1. Sn5BiSe6 in C2/m, (010) surface, 18.6 Å film: LDA (remark: doubtful: it includes the strain energy of another functional's geometry) surface formation energy 0.47 J m⁻²
2. germanium telluride, freestanding sheet: r2SCAN+D3(BJ)-ATM (remark: doubtful) electron affinity (EA) 3.46 eV
3. Cr2GaC MAX phase in P63/mmc, Hg substituting for Ga, 1 in 8: LDA (remark: doubtful: it includes the strain energy of another functional's geometry) energy of substitution 2.54 eV
4. Si2CSn in P2/m, No. 10: MS-B86bl formation energy per atom 0.46 eV atom⁻¹
5. A15 triniobium aluminide, Co on the Nb site, 1 of 24 replaced: HSE06 energy of substitution 0.69 eV
6. In4Sb3Se in I-42m, No. 121, neutral antisite In on the Sb sublattice (site 1 of 2), 32 atoms/cell: r2SCAN electronic density of states near the Fermi level (within about 0.4 eV) 0.202 states/eV per atom
7. Cs2TiClBr5 in I4mm, (100) surface, 3.7 Å film: LDA electron affinity (EA) 4.72 eV
8. Pd3Bi2S2 in I213, neutral Bi interstitial, 28-atom cell: LDA electronic density of states near the Fermi level (within about 0.4 eV) 0.364 states/eV per atom
9. Ag2WSe4 in I-42m, sheet, 1 layer: r2SCAN+rVV10 electron effective mass m* 2.08 m_e
10. C15 TiCo2 in Fd-3m, No. 227, Mg on the Co site, 1 of 16 replaced: r2SCAN+rVV10 electronic density of states near the Fermi level (within about 0.4 eV) 1.304 states/eV per atom
11. CaAg2GeF8 in Cmmm, No. 65: PBEsol+D3 calculated band gap 1.68 eV
12. MgGe2O5 in Pbam, No. 55: PBEsol electron effective mass m* 0.30 m_e
13. Co9PdB4P2 in Cmme, No. 67, middle one of the dopant pairs: r2SCAN electronic density of states near the Fermi level (within about 0.4 eV) 0.591 states/eV per atom, spin polarisation in the vicinity of the Fermi level -38.38 %, net spin magnetic moment per cell 20.18 μ_B, maximum site-projected spin moment 1.197 μ_B, pairwise interaction energy ΔE_int (positive = repulsive) -0.097 eV
14. Tb2O3 in P-3m1: PBEsol+SOC electronic density of states near the Fermi level (within about 0.2 eV) 2.403 states/eV per atom, maximum site-projected spin moment 5.749 μ_B, maximum absolute local orbital moment 1.708 μ_B
15. fergusonite LaNbO4 in C2/c, Mo substituting for La, 1 in 4: RS-DDH calculated E_LUMO − E_HOMO 3.212 eV, net spin magnetic moment per cell 3 μ_B, maximum site-projected spin moment 2.526 μ_B
16. CuIn5 in I4/mcm, No. 140: PBEsol (remark: without LO-TO splitting) highest phonon wavenumber at q = 0 (without LO–TO splitting) 139 cm^-1
17. CrNi4 in I4/m, No. 87: MACE-MPA-0 (machine-learned potential) softest optical mode frequency at q = 0 (negative if unstable) 168.8 cm^-1
18. Ru6Al5P in Immm, (001) surface, 6.3 Å film: PBEsol WF 4.81 eV
19. SrAuAg in Pnma, No. 62: r2SCAN+SOC (remark: doubtful) electronic density of states near the Fermi level (within about 0.4 eV) 0.355 states/eV per atom
20. Ag2Cu7 in R-3, No. 148: PET-OMat-S (machine-learned potential) elastic stiffness constant C44 32.50 GPa, ν_H 0.376, longitudinal sound velocity v_l (polycrystalline) 4.301 km s⁻¹, aggregate shear-wave velocity V_S 1.921 km s⁻¹, Debye characteristic temperature from elastic data 272.8 K
21. ScAsS3 in Pnma, No. 62, Bi on the As site, 1 of 8 replaced: HSE06+D3(BJ) (remark: doubtful: it includes the strain energy of another functional's geometry) energy of substitution -0.92 eV
22. SnSiGe2 in Imm2, (010) surface, 13.6 Å film, hydrogen-capped: r2SCAN+rVV10 (remark: doubtful: it includes the strain energy of another functional's geometry) excess energy per unit surface area vs. the bulk and free H2 molecules 0.480 J m⁻²
23. barium hafnium sulfide(001) slab in Pnma, No. 62, 10.4 Å thick film: SG4 (remark: doubtful: the cells may differ in a second way, such as a distortion that only some of them made, so their differences needn't come from the stated change) electron affinity (EA) 4.56 eV
24. RuAsSe in P21/c, Cl substituting for Se, 1 in 12: HSE06 calculated widest DOS gap near the Fermi level E_F 0.877 eV, calculated E_LUMO − E_HOMO 0.877 eV, net spin magnetic moment per cell 1 μ_B, maximum site-projected spin moment 0.384 μ_B
25. InMoO4F in C2/m, No. 12, P on the O site (site 3 of 3), 1 of 16 replaced: rMS-RPBEl net spin magnetic moment per cell 1 μ_B, maximum site-projected spin moment 0.341 μ_B
26. BaInAs in Pnma, (001) surface, 9.5 Å film: r2SCAN+SOC calculated band gap 0.00 eV
27. ZrVGe in I4/mmm, No. 139: HSE06 (remark: doubtful: it includes the strain energy of another functional's geometry) formation energy per atom -0.80 eV atom⁻¹
28. LaIrAuAl5 in Imm2, No. 44: r2SCAN electronic density of states near the Fermi level (within about 0.4 eV) 0.304 states/eV per atom
29. PtNi8 in I4/mmm, No. 139: PBEsol+DMFT highest long-lived on-site d-electron moment in the paramagnetic (PM) phase 0.340 μ_B, highest instantaneous on-site magnetic moment of the d electrons 1.048 μ_B, quasiparticle mass enhancement 2.202
30. LaP5 in P21/m: HSE06 (remark: doubtful: the result may owe much to the strain of another method's geometry) calculated widest DOS gap near the Fermi level E_F 0.311 eV, calculated E_LUMO − E_HOMO 0.311 eV
31. Ti3PtC2 in P63/mmc, neutral C interstitial, 48-atom cell: HISS electronic density of states near the Fermi level (within about 0.4 eV) 0.338 states/eV per atom
32. L12 TaRh3 in Pm-3m, (111) surface, 4.4 Å film: PBEsol+DMFT highest long-lived on-site d-electron moment in the paramagnetic (PM) phase 0.124 μ_B, highest instantaneous on-site magnetic moment of the d electrons 1.266 μ_B, quasiparticle mass enhancement 1.181